Simulation summary

Calculations on V4SrCs2O12 (P4/mmm) with PBE+U yield an energy of formation of -2.57 eV per atom.